| crystal | case | functional | remark | solution energy (taking up rutile TiO2 and giving off monoclinic ZrO2) [eV per Ti] | change on doping in the vacuum-level step (face near the dopants minus far face) [eV] |
|---|---|---|---|---|---|
| unsupported (001) nanosheet comprising 6 cationic layers of antipolar Pbca-ZrO2 | indices based on a 10.1 × 5.3 × 5.1 Å cell, adsorbate-free, 1 Ti on the Zr sublattice per 53 Å² cell, dopants in the second cation plane from the surface | r2SCAN on r2SCAN+rVV10 geometries | not checked against measurements; includes a lasting rearrangement of the host | 0.251 | 0.72 |